Calculated properties

Fr4BrCl3 in Cmmm was studied in r2SCAN+rVV10, where its volume equals 45.6 Å³ per atom.
monoclinic K₂BaSn₂S₄ in C2/m, #12 was studied in r2SCAN+rVV10, where its formation energy equals -1.23 eV per atom.
monoclinic BaGaF₅ in C2/c, #15 was studied in r2SCAN meta-GGA, where its nearest neighbours (Ga–F) equals 1.83 Å and its nearest neighbours (Ba–F) equals 2.55 Å.
monoclinic K₂NaCo₂F₇ in C2, #5 was studied in r2SCAN+U, where its volume equals 14.3 Å³ per atom.
monoclinic Rb₂NaTlBr₄ in P2/m, #10 was studied in r2SCAN+rVV10, where its distance to the next valence band equals 0.91 eV.
The 237Np Mössbauer spectrum of K2Sc2NpS6 in C2/m was studied in r2SCAN+rVV10, where its isomer shift against NpAl2 (Np) equals -5 mm/s.
rhombohedral HfV₆Sn₄ in R-3m, #166 was studied in r2SCAN meta-GGA, where its resistivity times mean free path along worst axis equals 52.1 ×10⁻¹⁶ Ω m² and its spin polarisation of current equals 16 %.
triclinic AgPb(BF₄)F₂ in P1, #1 was studied in r2SCAN+rVV10, where its electrons per atom (filled shells, B 2p) equals 0.8, its band centre from the valence band top (filled shells, B 2p) equals -7.81 eV, its electrons per atom (filled shells, F 2p) equals 5.6 and its band centre from the valence band top (filled shells, F 2p) equals -4.81 eV.
Within r2SCAN+rVV10, Cs2Cd3Br8 in C2/m is found to have a nearest neighbours (Cd–Br) of 2.74 Å and a nearest neighbours (Cs–Br) of 3.50 Å.
In experiments on KCrO3F (tetragonal, I41/a), the refractive index is 1.622 (single crystal, in the basal plane). KCrO3F in P1 was studied in r2SCAN shifted to the HSE06 gap, where its refractive index at long wavelengths equals 1.81, its electronic permittivity equals 3.29, its refractive index at 589 nm equals 1.87, its birefringence at long wavelengths equals 0.198, its birefringence at 589 nm equals 0.223 and its Abbe number equals 20.
Within r2SCAN meta-GGA, CuAsTe in Pnma is found to have a reflectance (450 nm) of 40 %, a reflectance (550 nm) of 39 %, a reflectance (633 nm) of 40 % and a reflectance (650 nm) of 39 %.
orthorhombic SrMgAl in Imm2, #44 was studied in r2SCAN meta-GGA, where its formation energy equals -0.15 eV per atom.
Within r2SCAN+rVV10, triclinic C₁₈H₂₀CoN₄O₆ in P-1, #2 is found to have a bulk modulus of 24 GPa.
rhombohedral NiRu₂IrAl₄ in R-3m, #166 was studied in r2SCAN meta-GGA, where its absorption of a small sphere in water (400 to 700 nm) equals 17 μm²/μm³ and its absorption of a small sphere in water (700 to 1350 nm) equals 7.6 μm²/μm³.
Within r2SCAN meta-GGA, Hf2Ta2Al3 in P6/mmm is found to have a nearest neighbours (Ta–Ta) of 2.51 Å, a nearest neighbours (Al–Al) of 2.60 Å and a nearest neighbours (Hf–Hf) of 3.00 Å.
monoclinic Pb₂CuO₂IBr in Cm, #8 was studied in r2SCAN+rVV10, where its volume equals 22.1 Å³ per atom.
tetragonal C₁₀H₆Br₄Cl₂HgN₂ in P-4b2, #117 was studied in r2SCAN+rVV10, where its distance to the next valence band equals 0.00 eV.
CuGa12Al6 in R-3 was studied in r2SCAN meta-GGA, where its calculated band gap equals 0.00 eV.
monoclinic RhPd₃B₂ in Pm, #6 was studied in r2SCAN meta-GGA, where its reflectance (450 nm) equals 43 %, its reflectance (550 nm) equals 46 %, its reflectance (633 nm) equals 50 % and its reflectance (650 nm) equals 50 %.
Within r2SCAN meta-GGA, orthorhombic Nb₁₂NiGa₃ in Pmmm, #47 is found to have a volume of 17.0 Å³ per atom.
clathrate-II CsNa₂Ge₁₇ was studied in r2SCAN meta-GGA, where its nearest neighbours (Ge–Ge) equals 2.49 Å, its nearest neighbours (Na–Ge) equals 3.37 Å and its nearest neighbours (Cs–Ge) equals 4.16 Å.
Within r2SCAN+rVV10, monoclinic Y₆BiSb₅ in C2/m, #12 is found to have an interband ε2 (0.5 eV) of 2.7, an interband ε2 (0.75 eV) of 0.59, an interband ε2 (1 eV) of 7.9, an interband ε2 (1.25 eV) of 16, an interband ε2 (1.5 eV) of 13 and an interband ε2 (2 eV) of 12.
tetragonal Sr₂Pd₃ZnGa₄ in P-4m2, #115 was studied in r2SCAN meta-GGA, where its absorption of a small sphere in water (400 to 700 nm) equals 30 μm²/μm³ and its absorption of a small sphere in water (700 to 1350 nm) equals 4.0 μm²/μm³.
Within r2SCAN meta-GGA, orthorhombic SrAu₂Al₅ in Immm, #71 is found to have a nearest neighbours (Au–Al) of 2.48 Å and a nearest neighbours (Sr–Au) of 3.29 Å.